Computed values

Ti6GeSi2 (space group P31m), Mg substituting for Ti (11-fold site), 1 in 18 by r²SCAN → cell length a 6.919 Å, lattice constant c 3.488 Å, ⟨dNN⟩ (dopant site, 11-fold coordination) 2.895 Å, ΔV_atom/V_atom 1.079 %
SrMgAg₅ (space group #119) by r²SCAN → cell length a 7.264 Å, lattice constant c 5.486 Å
Ti₉In₃O₂ (space group #164), Zr_Ti center (13-fold site), 1 of 18 replaced by r²SCAN → cell length a 5.855 Å, lattice constant c 7.271 Å, ⟨dNN⟩ at the dopant site 2.273 Å, ΔV_atom/V_atom 1.319 %
AgAlSnSe₄ (space group #82), I_Se center, 1 of 20 replaced by HSE → cell length a 6.060 Å, lattice constant c 10.88 Å, ⟨dNN⟩ (dopant site, 3-fold coordination) 2.913 Å, ΔV_atom/V_atom 2.851 %